Simulation summary

Q: What does r2SCAN-D4/SMD//B3LYP-D4 give for the aqueous cleavage of the Ga-O bond of Ga(OH)2(H2O)-OSn(OH)3 (a cluster model of an oxide of In, Ga, Zn or Sn, such as IGZO or ITO) by water (3 further explicit waters, in pure water, hydrolysis) (remark: this method missed its lab check; the metal has fewer neighbors than in many solids, so may react far more easily than its film; the metal may hold too few waters; ωB97M-V's barriers on metals are below measured ones; forms with a further bridge, which can be much lower, were left out)?
A: The Δ‡G at 25 °C (greatest increase from the reactants or any preceding local minimum) is 32.6 kJ mol⁻¹ and the decadic logarithm of the Eyring–Polanyi rate per bond in s⁻¹ at 25 °C in neat water is 7.1.

Task: estimate the LAK on r2SCAN geometries result for a Ga atom (bonded to 4 O; 3.65 Å from the defect) at an O vacancy (charge 0; the missing O was bonded to 2 In, 1 Ga and 1 Zn; nearest metals In at 1.7 Å, Ga at 1.8 Å, Zn at 2.2 Å, In at 2.4 Å and In at 3.4 Å) in amorphous In-Ga-Zn oxide (In:Ga:Zn = 3:2:1) (remark: such values missed their lab check; a learned potential made the glass).
Answer: ⁷¹Ga NMR quadrupolar coupling parameter C_Q 9.1 MHz

Q: What does optB88-vdW on rev-vdW-DF2 geometries give for an ordered monolayer of the alcohol C4H10O (R-OH → RO* + H*, R = butyl, H* on a surface anion) on bare GaN(10-10) (3.04 molecules per nm², 1 per cell) (remark: not checked against measurements)?
A: The grafting energy per molecule from the vapour onto the ungrafted surface (favourable when negative) is -3.04 eV.

Q: What does finite-field PBEsol give for those unreacted O-H bonds that were held in place (4 per cell) around the step O-HfCl3* + iPrOH → O-HfCl2(OiPr)* + HCl (earlier: HfCl4 binds at O-H and loses Cl as HCl) on α-cristobalite SiO2(101) surface with 4.9 single silanol groups per nm² (1.6 nm² cell) (remark: not checked against measurements; another conformer than in r2SCAN+rVV10; the product may have lower forms; each bond is taken as a local mode)?
A: The total IR intensity of their stretching modes after the reaction step (electric field normal to the surface) is 198 km/mol.